First-principles data

Compound, Space group, Theory, Result
KLiGeCl4, P2_1/m, r²SCAN+rVV10, electron DOS mass mde 4.0 m0; effective conduction band density of states (300 K) 2e+20 per cm³; energy separation between the two lowest conduction bands 0.00 eV; hole eff. mass 2.0 m0; valence band DOS mass 2.5 m0; Nv at 300 K 1e+20 per cm³
K4Y3PuSe8, R-3m, r²SCAN+rVV10, Pu magnetic moment 4.81 μ_B
C10H8N2S2, C2221, r²SCAN+rVV10, "C 2p orbital occupancy per atom 2.8; carbon 2p band centre (filled states only, valence band top at zero) -4.62 eV; H 1s orbital occupancy per atom 0.7; hydrogen 1s band centre (filled states only, valence band top at zero) -5.63 eV; N 2p orbital occupancy per atom 3.6; nitrogen 2p band centre (filled states only, valence band top at zero) -3.05 eV"
La2PdIn, P4/mmm, r²SCAN, width of the photon-energy range with hyperbolic dispersion 0.00 eV; mean imaginary dielectric constant ε₂ due to interband transitions at wavelengths of 800 to 2500 nm 34